formula; space group; case; theory; bulk modulus [GPa]
ordered Mg0.5Zn0.5Se; P3m1; biaxial ε∥ = -1.5%, (0001) plane; DFT (PBEsol); 60
C2NbTa2V; P3m1; -; MACE-MPA-0 (machine-learned potential); 260